MnS (space group I-4m2) by DFT-PBEsol => computed band gap Eg 1.01 eV
CdSnO3 (cadmium metastannate) (space group R3m) by DFT-PBEsol => computed band gap Eg 0.00 eV [experiment: CdSnO3 (perovskite): band gap = 3.0 eV]
CuGaO2 (copper gallium oxide) (space group R3m) by LDA+U => computed band gap Eg 0.00 eV [experiment: CuGaO2 (delafossite): optical gap = 3.6 eV (direct absorption edge)]
MgZnO2 (space group Pm), +2.25% shear strain between [001] and [010] by HSE06@PBE => computed band gap Eg 3.44 eV [experiment: Mg0.5Zn0.5O (alloy): band gap = 4.5 eV (film)]
zinc-blende beryllium selenide (space group F-43m), -2% uniaxial strain along [110] by HSE06@PBE => computed band gap Eg 3.24 eV [experiment: unstrained BeSe (adamantine, F-43m): band gap = 4.3 eV (300 K)]
Pb6SeS2Te3 (space group P31m) by DFT-PBE => computed band gap Eg 1.05 eV
Ge2MoCrTe6, isolated sheet by PW91 => computed band gap Eg 0.34 eV
Sn3ZnO4, sheet by HSE06@PBE => computed band gap Eg 3.46 eV
In2Al2S3Se (space group Pm), +1.5% biaxial strain in the (010) plane, other dimensions held by HSE06@PBE => computed band gap Eg 2.14 eV
LaAl3C3 (space group P6_3/mmc), at 3 GPa by BLYP => computed band gap Eg 0.00 eV
ordered Sc0.5In0.5N (space group R-3m), +2.4% biaxial strain in the (0001) plane, other dimensions held by WC => computed band gap Eg 1.69 eV
antifluorite lithium selenide, +0.5% biaxial strain in the (110) plane by GW (G₀W₀@PBE) => computed band gap Eg 4.51 eV